First-principles data

* ZrV₂ (I4₁/amd), Hf_Zr defect, -1.2% equibiaxial strain parallel to (001), Hf doping level 12.5%: vdW-DF2 density of states within about 0.4 eV of the Fermi energy 1.844 states/eV per atom
* Ta₂WMoS₈ (Pmm2), neutral Taᵢ defect, simulation box of 24 atoms: GGA-PBE density of states within about 0.4 eV of the Fermi energy 0.232 states/eV per atom
* Ni₃Fe (P4/mmm), Ga_Fe defect, +2.4% equibiaxial strain parallel to (001), Ga doping level 12.5%: WC density of states within about 0.4 eV of the Fermi energy 0.851 states/eV per atom, electron spin polarization in an energy window around E_F -51.92 %, total magnetic moment per cell 33.69 μ_B, largest on-site spin moment 2.845 μ_B
* niggliite (PtSn): rSCAN density of states within about 0.4 eV of the Fermi energy 0.325 states/eV per atom
* Ti2Ga (P63/mmc): LDA density of states within about 0.4 eV of the Fermi energy 1.101 states/eV per atom
* Li₂₁AlGa₁₃ (R3): GGA-PBE density of states within about 0.4 eV of the Fermi energy 0.182 states/eV per atom
* AgCuAl (Imm2), neutral V_Al defect, simulation box of 27 atoms: r²SCAN density of states within about 0.4 eV of the Fermi energy 0.252 states/eV per atom
* Ru₄PdNi₃Si₄ (Pm), neutral V_Si defect (next to 6 Ni, 1 Pd and 2 Ru), simulation box of 24 atoms: rev-vdW-DF2 density of states within about 0.4 eV of the Fermi energy 0.873 states/eV per atom
* Ta₂NbWAl₁₂ (Pmmm), neutral W_Ta defect, simulation box of 32 atoms: GGA-PBEsol density of states within about 0.4 eV of the Fermi energy 0.295 states/eV per atom
* BaTa₃O₆ (R3m): GGA-PBEsol density of states within about 0.4 eV of the Fermi energy 0.351 states/eV per atom
* NbWS₃Se (C2/m): vdW-DF-C09 (remark: doubtful) density of states within about 0.4 eV of the Fermi energy 0.466 states/eV per atom
* Ge5Si2C (P3m1), In substituting for Ge (site 4 of 5), 20% In: LDA density of states within about 0.4 eV of the Fermi energy 0.157 states/eV per atom